an O vacancy holding one H in amorphous In-Mg oxide (In:Mg = 5:1)
functional: DD-PBE0
remark: a learned potential made the glass; not checked against measurements; only 6 of 12 sites gave a value; leaves out sites that trap nothing; some of its traps are shallow in r2SCAN, and may ionise in a larger cell
site-to-site standard deviation of the +1/-1 thermodynamic transition level: 0.34 eV
transition energy E(+1/-1), standard deviation over sites, after any downhill jump in each charge state: 0.39 eV

interstitial H in amorphous InGaZnO4 (cooled at 270 K/ps)
functional: HSE06 (relaxed in HSE06)
remark: a learned potential made the glass; not checked against measurements; the RPA puts such levels lower in energy; some of its traps are shallow in r2SCAN, and may ionise in a larger cell
site-to-site standard deviation of the +1/-1 thermodynamic transition level: 0.25 eV

interstitial H in amorphous In-Ge oxide (In:Ge = 5:1)
functional: HSE06 (relaxed in HSE06)
remark: a learned potential made the glass; not checked against measurements; the RPA puts such levels lower in energy; some of its traps are shallow in r2SCAN, and may ionise in a larger cell
site-to-site standard deviation of the +1/-1 thermodynamic transition level: 0.18 eV
transition energy E(+1/-1), standard deviation over sites, after any downhill jump in each charge state: 0.18 eV

substitutional H on an O site in amorphous tin zinc oxide (Sn/Zn = 1/1)
functional: r2SCAN
remark: a learned potential made the glass; not checked against measurements; the RPA puts such levels lower in energy; some of its traps are shallow in r2SCAN, and may ionise in a larger cell
site-to-site standard deviation of the +1/-1 thermodynamic transition level: 0.35 eV
transition energy E(+1/-1), standard deviation over sites, after any downhill jump in each charge state: 0.25 eV